First-principles data

bare Si(001)-(2×1) surface with rebonded SB steps, reaction SiH4(g) → SiH3* + H* (dissociative adsorption) at two neighbouring rebonded atoms at a step's foot (bare Si and bare Si), 4.73 nm² supercell; r2SCAN+rVV10 (remark: not checked against measurements; the steps were kept buckled, though a level form with spins is lower in some methods); E_ads before reaction (negative = bound): -0.44 eV
OH-covered SiO₂ (101) surface (α-cristobalite model) with 4.9 (Si-O)3Si-OH groups per nm², etch step (*NH)2(*O)SiF + HF(g) → (*NH)(*O)SiF2···*NH2 (HF adding across the Si-N back bond; NH in place of two of the site's O neighbours), 1.63 nm² supercell; ωB97M-V//r2SCAN+rVV10 (remark: not checked against measurements); E_ads before reaction (negative = bound): -0.45 eV; reaction energy from the separated reactants to the product: -0.31 eV; reaction energy ΔE = E(product) − E(separated reactants), most favorable site found: -0.50 eV